(101) surface of α-cristobalite SiO2 with 4.9 Q³ silanols/nm², band of the antisymmetric Si-C stretch of CH3 bonded to Si (mixed with the rock of CH3 bonded to Si; one mode per cell) at the reacting site after the step O-H* + SiMe3(NMe2) → O-SiMe3* + HNMe2, slab model with a cell area of 1.6 nm² by r²SCAN+rVV10 (remark: not checked against measurements; the product may have lower forms; less sure, as it couples to atoms that were held) → out-of-plane IR intensity per cell 0.0 km/mol
clean (0001) surface of ruthenium, band of the up-and-down vibration of H bonded to three Ru (mixed with the in-plane vibration of H bonded to three Ru; one mode per cell) at the reacting site after the step C5H5* → C5H4* + H* (earlier: Cp is adsorbed alone), slab model with a cell area of 1.0 nm² by r²SCAN+rVV10 (remark: not checked against measurements; the product may have lower forms) → out-of-plane IR intensity per cell 0.0 km/mol
bare Mo(110), band of the antisymmetric deformation of CH3 bonded to O (2 modes per cell) at the reacting site before the step OMe* → H2C=O* + H* (earlier: OMe is adsorbed alone), 1.1 nm² cell by r²SCAN+rVV10 (remark: not checked against measurements) → out-of-plane IR intensity per cell 0.1 km/mol
Cl-passivated Ge(100)-2×1 surface made up of Cl–Ge–Ge–Cl dimers, band of the Ge-Cl stretch of Cl bonded to Ge (8 modes per cell), slab model with a cell area of 1.3 nm² by r²SCAN+rVV10 (remark: not checked against measurements) → out-of-plane IR intensity per cell 63 km/mol